At the PBEsol ΔSCF on r2SCAN+rVV10 geometries level, an Al atom (in C2H6Al; bonded to 2 C, and to 2 F of the surface) of reacted AlMe3 (split into C2H6Al (on F) and CH3 (on Al)) on amorphous Al2O3 with 7.2 F atoms/nm² (at a coverage of 0.90/nm²) (remark: its lab check passed, but had no case like this; one small patch, and a learned potential made the glass; the surface is metastable, as it has a lower form; other products may be lower) shows a ΔBE(Al 2p3/2) vs. the substrate peak of -0.25 eV.